| formula | case | theory | remark | isotropic ²⁹Si hyperfine coupling a [MHz] | axial ²⁹Si hyperfine coupling b (A∥ = a + 2b) [MHz] |
|---|---|---|---|---|---|
| Si (silicon) | vanadium interstitial, charge 0, spin 5/2, about Td symmetry, nucleus: Si with 4 Si at 2.35 to 2.36 Å, 4.51 Å from the atom with the most spin, mean of 12 alike | r2SCAN on HSE06 geometries | the ground state is unsure; the isotropic part lacks core polarization | -4.57 | -0.07 |